Simulation summary

At the HSE06 hybrid DFT level, Si-site Be next to Si-site Mg in 4H-silicon carbide (4H polytype, charge 0, spin 1, on the hexagonal site of Si and the hexagonal site of Si, about C1 symmetry, nucleus: C with 3 Si at 1.86 to 1.90 Å, 5.52 Å from the atom with the most spin) (remark: may be spin-contaminated) shows an A_iso(¹³C) of -22.5 MHz, a ¹³C anisotropic hyperfine parameter b (A∥ = a + 2b) of -15.2 MHz, a ∫(ρ↑ − ρ↓) dV over the atom's Voronoi cell of -0.327 electrons, a s-orbital spin population in the atom's PAW sphere of -0.012 electrons and a spin-up minus spin-down p occupation in the atom's PAW sphere of -0.172 electrons.

At the HSE06 hybrid DFT level, a substitutional Zn impurity in carbon (C) (Fd-3m) (charge -1, spin 1/2, about C3v symmetry, nucleus: C with 4 C at 1.53 to 1.54 Å, 3.73 Å from the atom with the most spin, mean of 3 alike) shows an A_iso(¹³C) of 4.78 MHz, a ¹³C anisotropic hyperfine parameter b (A∥ = a + 2b) of 1.13 MHz, a ∫(ρ↑ − ρ↓) dV over the atom's Voronoi cell of 0.007 electrons, a s-orbital spin population in the atom's PAW sphere of 0.001 electrons and a spin-up minus spin-down p occupation in the atom's PAW sphere of 0.004 electrons.